DFT results

* triclinic Ba8Sr7Hg(O2)16 (P1, no. 1): r2SCAN electronic permittivity by r2SCAN 3.41
* tetragonal Cu2CdO4 (I4_1/a, no. 88): r2SCAN electronic permittivity by r2SCAN 9.68